Calculated properties

Within DFT-r2SCAN, an O atom (bonded to 3 In and 1 Zn; to 3 In and 2 Zn without the defect; 2.62 Å from the defect) at an O vacancy (charge +2; the missing O was bonded to 3 In and 1 Zn; nearest metals In at 2.0 Å, In at 2.2 Å, In at 2.6 Å, Zn at 2.8 Å and Zn at 2.9 Å) in amorphous ternary oxide containing indium and zinc in a mole ratio of 1 to 3 (remark: not checked against measurements; a learned potential made the glass; includes a lasting rearrangement of the glass; without the cell's charged background, about 0.2 eV higher per unit of positive charge; with the core hole its sign may differ) is found to have an O 1s BE shift (initial state only) vs. mean O BE of the defect-free film of 0.13 eV and a defect-induced initial-state shift in the O 1s binding energy of the same atom of 0.18 eV.
AsH$_{3}$ on clean Rh(111) (coverage 1.01 per nm², reacted: split into As (on Rh) and 3 × H (on Rh), 3 As-H bonds opened) was studied in vdW-DF2 (remark: the same calculation in r2SCAN+rVV10 missed its lab check; other products may be lower), where its ΔE$_{ads}$, reactive, from the gas phase (exothermic < 0) equals -2.80 eV.
Within DFT-PBEsol, an Cu adatom at a close-packed step on Cu(100) with Ge at alternate step-edge sites (remark: the added element's arrangement is assumed) is found to have a ΔE(terrace → step foot) of -0.316 eV.
the Σ = 17 [1$\bar{1}$0](223) symmetrical tilt boundary in diamond cubic germanium was studied in DFT-PBEsol (remark: not checked against measurements; a lower structure may exist; may not be converged; may depend on the cell's size), where its work of separation equals 1.80 J/m².
Within rev-vdW-DF2, the reaction Al(N(CH3)2)(iPr-amd)* → Al(N(CH3)2)* + iPr-amd* on Al/Co-terminated CoAl(110) (iPr-amd: N,N'-diisopropylacetamidinate) (remark: this method puts whole depositions too far uphill) is found to have a surface reaction energy ΔE, each adsorbate in its own cell of 0.35 eV.
Within CCSD(T)//ωB97X-D3(BJ), the dissociative attachment process e + CCl$_{3}$Br → Br⁻ + CCl$_{3}$ in the gas phase (remark: not checked against measurements) is found to have a thermodynamic threshold energy at 0 K of -1.00 eV.
Bis(ethylcyclopentadienyl)ruthenium adsorbed on a full inhibitor layer of bis(dimethylamino)dimethylsilane (bound by SiMe2(NMe2)2 → SiC4H12N* + C2H6N*; 1.3 per nm²) on clean W(110) (1.48 nm² surface unit cell) was studied in r2SCAN+rVV10 (remark: not checked against measurements), where its molecular adsorption energy (negative if bound) equals -0.77 eV.
Within r2SCAN+rVV10, GaN:Zn,Hf (8.33 and 8.33 cat%, respectively), layered hexagonal structure with the layers fixed flat (zero pressure, one Ga$_{40}$Zn$_{4}$Hf$_{4}$N$_{48}$ SQS) (remark: not checked against measurements) is found to have a lattice constant a of 3.343 Å and a cell parameter c of 4.709 Å.
Within rev-vdW-DF2, atomic nitrogen adsorbed as a layer on Pt(111) (1.29 nm² surface supercell) is found to have an average formation energy per adsorbed species at 11.7 per square nanometre, relative to N$_{2}$ in the gas phase of 1.20 eV and an average formation energy per adsorbed species at 14.8 per square nanometre, relative to N$_{2}$ in the gas phase of 1.42 eV.
Within DFT-PBEsol, B19 WIr (r²SCAN meta-GGA geometry, axes labelled c, a, b from longest to shortest) is found to have a G/A (ballistic) across (111) of 1.04 ×10¹⁵ S/m².
Within DFT-r2SCAN, a Ga atom (bonded to 4 O; 3.70 Å from the defect) at interstitial H (charge -1; as a hydroxyl; nearest metals Zn at 2.5 Å, Zn at 2.5 Å, Zn at 3.2 Å, Ga at 3.6 Å and In at 3.6 Å) in InGaZnO$_{4}$ in a low-density amorphous state at 4.75 g/cm³ (remark: not checked against measurements; a learned potential made the glass; metals trap two of the electrons, and in HSE06 such forms are almost never as stable as charge +1; without the cell's charged background, about 0.2 eV higher per unit of positive charge; with the core hole its sign may differ) is found to have a Ga 1s BE shift (initial state only) vs. mean Ga BE of the defect-free film of -0.01 eV and a defect-induced initial-state shift in the Ga 1s binding energy of the same atom of -0.15 eV.
Within r2SCAN-D4//ωB97X-D3(BJ), the gas-phase ion-pair formation e⁻ + MgCp2 → MgCp⁺ + Cp⁻ + e⁻ (remark: not checked against measurements) is found to have a thermodynamic threshold energy at 0 K of 8.25 eV.
Within HSE06 + Boltzmann transport with a constant mean free path, LaAuSb (P6$_{3}$/mmc) (cell and coordinates from the r²SCAN meta-GGA) (remark: the same calculation in r2SCAN missed its lab check; without dispersion, so weakly bound layers or chains may lie too far apart; its Fermi surface is small, so slight doping could change this greatly; this method found a gap on its coarse mesh, which may be false) is found to have an apparent carrier concentration from the magnitude of the mean Hall coefficient at 295 K of 0.0230 ×10²² cm⁻³ and a μ$_{H}$(295 K) per nm of mean free path of 5.60 cm² V⁻¹ s⁻¹.
Within harmonic transition-state theory on rev-vdW-DF2, HCOOH* → COOH* + H* on Mo(110) already carrying 8.9 × 10¹⁴ Cl adatoms/cm² (1.12 nm² surface supercell) (remark: this method missed its lab check on clean surfaces' barriers; the layer rearranges into a higher form than its reference, and a lower one may exist) is found to have a log10 of the rate constant of the forward reaction in s⁻¹ at 200 °C of -1.0, a log10 of the rate constant of the forward reaction in s⁻¹ at 300 °C of 0.9, a log10 of the rate constant of the forward reaction in s⁻¹ at 400 °C of 2.3, a log10 of the reverse rate constant in s⁻¹ at 300 °C, per site at unit coverages of 4.2 and a log10 of the unblocked reaction probability per gas-surface encounter at 300 °C (no blocking by the layer) of -12.4.
the Σ75 (7-51)[11-2] symmetric tilt grain boundary in diamond-cubic Si was studied in DFT-r2SCAN (remark: from thin grains and few k-points, so it can be tenths of an eV off), where its E$_{HO}$ − E$_{VBM}$(bulk) equals -0.07 eV and its lowest unoccupied level relative to the bulk conduction band minimum equals 0.16 eV.
An O atom (bonded to 1 In, 1 Ga and 2 Zn; 3.37 Å from the defect) at interstitial H (charge -1; as a hydroxyl; nearest metals In at 2.5 Å, In at 2.6 Å, In at 2.8 Å, Zn at 2.8 Å and Ga at 3.0 Å) in amorphous InGaZnO_x (In/Ga/Zn molar ratio 1/1/2) was studied in DFT-r2SCAN (remark: such values missed their lab check; a learned potential made the glass; metals trap two of the electrons, and in HSE06 such forms are almost never as stable as charge +1; includes a lasting rearrangement of the glass), where its C_Q (e²qQ/h) of ¹⁷O equals 3.38 MHz and its asymmetry η$_{Q}$ of the quadrupole coupling tensor equals 0.41.
gaseous GaF2Br (name: bromodifluorogallium) was studied in ωB97X-D3(BJ), where its q$_{Hirshfeld}$(Ga) equals 0.68 e, its net charge on each F atom from Hirshfeld population analysis equals -0.29 e and its q$_{Hirshfeld}$(Br) equals -0.11 e.
La-doped polar orthorhombic Hf$_{0.5}$Zr$_{0.5}$O$_{2}$ (Pca2₁) with La on 6.25% of cation sites and charge-compensating vacancies on 1.56% of O sites (ε = 0% (biaxial), (111) film, Hf$_{15}$Zr$_{15}$La$_{2}$O$_{63}$ SQS supercell, uniform P reversal along the tetragonal-mediated path) was studied in DFT (LDA) (remark: the same calculation in r2SCAN+rVV10 missed its lab check; the tetragonal structure is distorted; real films switch at far lower fields), where its ideal coercive field from the steepest point of the switching energy profile, forward equals 18.5 MV/cm and its theoretical intrinsic coercivity from the steepest slope of the polarization-reversal path, backward equals 12.4 MV/cm.
An In atom (bonded to 5 O; to 6 O without the defect; 2.38 Å from the defect) at an O vacancy (charge 0; the missing O was bonded to 4 In; nearest metals In at 2.2 Å, In at 2.2 Å, In at 2.4 Å, In at 2.4 Å and In at 3.1 Å) in amorphous InGaZnO_x (In/Ga/Zn molar ratio 4/2/3) was studied in HSE06 on r2SCAN geometries (remark: such values missed their lab check, which had only other elements; a learned potential made the glass), where its ¹¹⁵In quadrupole coupling C_Q (eQV_zz/h) equals 191 MHz.
C at an interstitial site in RhAl (Pm$\bar{3}$m) was studied in PBEsol + defect scattering theory (remark: not checked against measurements), where its specific residual resistivity (dilute limit) equals 32.8 μΩ cm per at.%.
Pt on Si's site in RhSi (Pnma) was studied in RPBE + defect scattering theory (remark: not checked against measurements; only the initial slope, as a whole at.% may add far less), where its average residual resistivity per at.% over crystal directions, dilute limit equals 301 μΩ cm per at.%.
Within rev-vdW-DF2, the band of the symmetric C-H stretch of CH3 bonded to Al and Si (one mode per cell) at the reacting site after the step SiMe3(NMe2) → SiMe3* + NMe2* on bare AlN(10-10) (0.9 nm² supercell) (remark: the product may have lower forms) is found to have a wave number (harmonic) of 2850 1/cm.
Within ωB97M-V/SMD//B3LYP-D4, HF$_{2}$⁻-induced splitting of SiF$_{3}$-SnH$_{3}$ (SiGeSn model cluster) at its Si–Sn bond under aqueous conditions (with 3 extra explicit water molecules and 1 M etchant, via an associative route) (remark: this method missed its lab check; rough, as its top isn't a saddle) is found to have a ΔE‡_elec(gas) contribution to ΔG‡ (25 °C) of -63.3 kJ mol⁻¹, a continuum solvation term of the activation Gibbs energy ΔG‡ at 25 °C of 37.5 kJ mol⁻¹, a ΔZPVE term in ΔG‡ (25 °C) of 1.9 kJ mol⁻¹, a thermal enthalpy contribution to ΔG‡ at 25 °C of 3.3 kJ mol⁻¹ and a ΔG‡ − ΔH‡ at 25 °C (entropic term, −TΔS‡) of 45.4 kJ mol⁻¹.
Within ωB97X-D3(BJ), gaseous MnMe(CO)4⁻ (doublet, anion of: tetracarbonyl(methyl)manganese) is found to have a q$_{Hirshfeld}$(Mn) of -0.09 e, a Hirshfeld partial charge on the methyl (Me) ligand of -0.26 e, a lowest net charge of one carbonyl ligand from Hirshfeld population analysis of -0.21 e, a maximum Hirshfeld ligand charge q$_{max}$(CO) of -0.14 e, an integrated spin density on the Mn atom (Hirshfeld partitioning) of 0.67 and a spin population on the CH₃ ligand from Hirshfeld analysis of 0.03.